First-principles data

Si2GeC (space group P-4m2) | PBE (remark: doubtful: the cell and its end members may not have kept one structure) | ΔH_mix relative to SiGe (F4̄3m) and SiC (F4̄3m) 428.4 meV per atom